Calculated properties

Mg2TiSiO6 (space group R3), neutral Mg-on-Ti antisite, 40-atom cell; r2SCAN; net spin magnetic moment per cell: 1.999 μ_B; largest local spin magnetic moment μ_spin: 0.257 μ_B